Compound; Space group; Method; Bulk modulus [GPa]
SrGeF; R-3m; SevenNet-0+D3(BJ) (machine-learned potential); 43